Computed values

1. PtHf2S6 (space group P-3m1, #164), -2% uniaxial strain along [11-20]: rVV10 (remark: without LO-TO splitting) highest zone-center phonon frequency 327 cm⁻¹